Simulation summary

[DD-PBE0 on HSE06 geometries] monoclinic HfO2 (#14), complex of substitutional La on the Hf site and substitutional F on the O site, charge -1, spin 1/2, on the O site with 3 Hf at a mean 2.08 Å, about C1 symmetry, nucleus: La with 6 O at 2.22 to 2.43 Å and 1 F at 2.34 Å, part of the defect, 4.23 Å from the atom with the most spin (remark: this charge is never the stable one): integrated spin magnetization in the atom's Voronoi volume = 0.000 electrons
[DD-PBE0 on HSE06 geometries] 4H-SiC, complex of interstitial C and substitutional Sc on the Si site, 4H polytype, charge -2, spin 1/2, on the quasi-cubic site of Si, about Cs symmetry, nucleus: Sc with 5 C at 2.09 to 2.17 Å, part of the defect, 2.09 Å from the atom with the most spin: integrated spin magnetization in the atom's Voronoi volume = 0.128 electrons